DFT results

formula, space group, system, functional, remark, A_iso(¹⁷⁷Hf) [MHz], axial part (A∥ − A_iso)/2 of the ¹⁷⁷Hf hyperfine tensor [MHz]
HfO2, "Pca2_1, no. 29", "Ti–H complex (Ti_Hf–H_i), charge -2, spin 1/2, about C1 symmetry, nucleus: Hf with 7 O at 2.05 to 2.22 Å, 3.4 Å from the atom with the most spin", DD-PBE0 on HSE06 geometries, hardly checked against measurements for such a metal; the electron may be partly the host's own; the isotropic part lacks core polarization, 5.81, -0.14